{"compound": "monoclinic Sc5In2N7", "space_group": "C2/m", "method": "GGA-PBE", "formation energy from the elements [eV atom⁻¹]": -1.3}
{"compound": "monoclinic SeS2 (selenium disulfide)", "space_group": "C2", "system": "at 4 GPa", "method": "r2SCAN+D3(BJ)", "computed minimum direct band gap [eV]": 1.546}
{"compound": "rhombohedral La2MnFeO6", "space_group": "R-3", "system": "uniaxial [0001] strain of +1%", "method": "GGA-PBEsol", "remark": "not the ground state", "unit-cell parameter a [Å]": 5.506, "c-axis length [Å]": 13.34, "density [g/cc]": 6.892, "average nearest-neighbor distance [Å]": 2.029, "shortest O–X distance (X in the first shell) [Å]": 1.930, "maximum distance from O to its first-shell neighbors [Å]": 2.021}
{"compound": "rhombohedral LAO", "method": "r²SCAN", "remark": "doubtful: it includes the strain energy of another functional's geometry", "formation energy from the elements [eV atom⁻¹]": -3.7, "lab value": "formation enthalpy = -3588 kJ/mol for La2Al2O6 (298 K)"}
{"compound": "trigonal GeSi3O8", "space_group": "P3m1", "method": "AM05", "computed band gap [eV]": 4.6}
{"compound": "orthorhombic CaCuOS", "space_group": "Pmmm", "system": "at 10 GPa", "method": "GGA-PBEsol", "remark": "doubtful", "DOS near EF (about ±0.2 eV) [states/eV per atom]": 0.229}
{"compound": "tetragonal MoCu", "space_group": "P4/mmm", "method": "GGA-PBEsol", "remark": "without LO-TO splitting", "ω_max(Γ) [1/cm]": 258}
{"compound": "SnCSi6", "space_group": "R3m", "method": "PET-MAD-S 1.6 (machine-learned potential)", "remark": "without LO-TO splitting", "ω_max(Γ) [1/cm]": 571}